Calculated properties

At the rSCAN level, a neutral missing Al atom (site 3 of 3) in InGa2Al3N6 (indium gallium aluminum nitride) (Cm) (36-atom cell, chemical potentials of the pure elements) (remark: doubtful: it includes the strain energy of another functional's geometry) shows a formation enthalpy of 9.5 eV.
According to PET-OMat-S (machine-learned potential), a neutral missing Si atom in FeB-type ZrSi (Zr-rich environment, 32 atoms per supercell) has a formation enthalpy of 0.6 eV.
At the AM05 level, a neutral Sb vacancy in InAlPSb (R3m) (28-atom cell, from the pure elements) (remark: doubtful: it includes the strain energy of another functional's geometry) shows a formation enthalpy of 0.4 eV.
According to DFT-PBEsol, a neutral missing Ga atom (site 3 of 3) in Ga3AlAs4 (gallium aluminum arsenide) (P3m1) (32-atom cell, chemical potentials of the pure elements) (remark: doubtful) has a formation enthalpy of 3.2 eV.